Computed values

| Formula | Symmetry | Theory | Remark | Result |
|---|---|---|---|---|
| Cu2AuSn2 | P3m1 | PBEsol | - | ΔEf -0.01 eV/atom |
| MgCd2Zn2Se5 | Imm2 | PBEsol | doubtful | static dielectric constant 10.1 |